Computed values

We ran PBE0@PBE on HfZrO4 (Pmmn) (-0.75% biaxial strain in the (001) plane) and found that its calculated band gap is 7.06 eV.
We ran DFT (PBE) on GeHfO₄ (#65) (-2.4% uniaxial strain along [001]) and found that its unit-cell edge length a is 6.664 angstrom, its lattice constant b is 6.745 angstrom, its c is 3.004 angstrom, its ρ_calc is 7.750 g/cm³, its mean nearest-neighbour (NN) spacing is 1.958 angstrom and its smallest first-neighbour distance of hafnium is 2.054 angstrom.